DFT (PBEsol) gives In5Ga3N8 (Cm) a highest zone-centre vibration of the computed cell of 641.3 cm⁻¹.
hybrid DFT (HSE06) gives MgHgS2 (Pmn2_1) a highest zone-centre vibration of the computed cell of 348.9 cm⁻¹.
DFT (PBEsol) predicts that Cs2PbClI2Br3 (Fmm2) has a highest zone-centre vibration of the computed cell of 215.9 cm⁻¹.
PET-OMat-S (machine-learned potential) predicts that ScIrCoIn (I-4m2) has a highest zone-centre vibration of the computed cell of 251.5 cm⁻¹.
DFT (LDA) predicts that RbK2ScCl6 (R-3) has a highest zone-centre vibration of the computed cell of 302.4 cm⁻¹.
PET-MAD-S 1.6 (machine-learned potential) predicts that Pb3STe2 (P-3m1) has a highest zone-centre vibration of the computed cell of 180.6 cm⁻¹.
DFT (PBEsol) gives SnGe3O8 (Immm) a highest zone-centre vibration of the computed cell of 819.0 cm⁻¹ and an energy of mixing from GeO2 and SnO2 in the P42/mnm structure of 37.81 meV/atom.
hybrid DFT (HSE06) gives Al4GeAs2Se (I-42m) a highest zone-centre vibration of the computed cell of 389.1 cm⁻¹.